We ran r2SCAN+rVV10 on the 237Np Mössbauer spectrum of Na3PaNp2Te6 (C2/m) and found that its isomer shift (IS) at the Np site relative to NpAl2 is 25 mm/s.
We ran r2SCAN+SOC on triclinic F21 H3 Rb2 Ti4 (P-1) and found that its spin splitting ΔEVB is 0.00 meV, its valence-band spin-splitting coefficient α is 0.00 eV Å, its SOC-induced conduction-band spin splitting is 0.00 meV and its conduction band spin splitting parameter αc is 0.00 eV Å.